Calculated properties

## zinc-blende CdTe in F-43m, Os on Cd's site, charge +2, atom: Te with 1 Os at 2.55 Å and 3 Cd at 2.99 Å, 2.6 Å from the defect
r2SCAN ΔSCF results
remark: such values missed their lab check, which had only other elements
ΔEB(Te 3d) relative to the perfect crystal: 0.98 eV
Te 3d BE shift due to initial-state effects, relative to the perfect lattice: 1.19 eV
core-hole screening component of the tellurium 3d XPS chemical shift vs. the defect-free crystal: -0.21 eV

## RuAl in Pm-3m, I trapped at a vacancy of Al, I next to 8 Ru and 6 Al
DFT (r2SCAN) results
remark: not checked against measurements; the lowest interstitial has a host atom off its site, which may take a high barrier to reach; the small cell strains the interstitial, raising its energy; the lone vacancy reconstructs, with one Ru atom moved from its own site to a site of Al
binding energy Eb between the vacancy and the I interstitial (zero-point vibrations omitted, positive if binding is favourable): 8.76 eV
vacancy trapping energy of interstitial iodine with zero-point correction (positive when trapping is favorable): 8.76 eV

## H₃PO₄-mediated Ge–O cleavage of Ge(OH)₃-OSiH₃ in water (cluster model for the oxide of SiGe), 6 further explicit waters, etchant at 1 mol/L, associative path
LC-ωPBE-D3(BJ)/SMD//B3LYP-D4 results
remark: this method missed its lab check
Gibbs free energy barrier at 25 °C (largest rise from the reactants or any preceding minimum): 52.8 kJ mol⁻¹
log10(k_Eyring/s⁻¹) per bond at 25 °C with 1 mol/L etchant: 3.5

## CuCl* on Al-terminated θ-CuAl₂(001) precovered by C₂H₅* at 6.2 nm⁻², 1.46 nm² cell
rev-vdW-DF2 results
remark: the surface itself rearranges; the layer has a lower arrangement that the search missed
shortest Cu–Al bond length between adsorbate and surface: 2.36 Å
shortest bond from adsorbate Cu to surface Cu: 2.44 Å
shortest Cl–Al bond length between adsorbate and surface: 2.29 Å
copper–chlorine bond length in the adsorbate: 2.35 Å

## NiAl in Pm3̄m, #221, Y diffusion via vacancies, starting from Y on Ni's site and a vacancy of Ni, whose lowest pair has Y moved to Al's site
RPBE on r2SCAN geometries results
remark: not checked against measurements; an upper bound; activation energies built on it missed their lab check
migration barrier in all three dimensions: 2.43 eV
maximum saddle-point energy of the dopant-moving jumps, with the lowest dopant–vacancy pair as zero: 0.63 eV

## cubic GaP, Cr_{Ga} defect, in its lowest form at each charge
hybrid DFT (HSE06) results
remark: not checked against measurements
formation energy change ΔE_form at the VBM for defect charge -1 and a -1.5% hydrostatic change in cell volume: 24 meV
formation energy change ΔE_form at the VBM for defect charge -1 and a +1.5% hydrostatic change in cell volume: -25 meV
strain-induced change in formation energy of the defect in charge state -1 with the Fermi level at the valence band maximum, most favourable orientation, (001) biaxial strain of -2%: -122 meV
strain-induced change in formation energy of the defect in charge state -1 with the Fermi level at the valence band maximum, most favourable orientation, (001) biaxial strain of +2%: -304 meV
formation energy at -1% strain under [110] uniaxial stress relative to the unstrained crystal, charge state -1, energetically most favourable orientation, Fermi level at the valence band maximum: -74 meV
formation energy at +1% strain under [110] uniaxial stress relative to the unstrained crystal, charge state -1, energetically most favourable orientation, Fermi level at the valence band maximum: -75 meV

## a single Sn adatom on Ni(111)
RPBE results
remark: the same calculation in r2SCAN+rVV10 missed its lab check on metal adatoms
E_ads (vs. isolated atom, negative = bound): -3.676 eV

## Sc in place of one Al atom in the top plane of the Al-terminated Al3Ti(110) surface
RPBE on rescaled rev-vdW-DF2 geometries results
remark: the same calculation in rev-vdW-DF2 missed its lab check on pure metals
E_sub (Sc replacing Al, solid Sc and Al as references): 0.36 eV
energy of the impurity at this site relative to the same kind of site 5.4 Å deep (negative means more stable here): -0.67 eV